Calculated properties

## GaAl4P3As2 in Imm2, +3% biaxial strain in the (001) plane, other dimensions held
DFT (PBE) results
average nearest-neighbor distance: 2.449 Å
shortest bond length from P to its first coordination sphere: 2.432 Å
distance from P to its farthest first-shell neighbor: 2.455 Å

## AgNaCl2 in R-3m
DFT (PBE) results
volume per atom: 22.6 Å³ per atom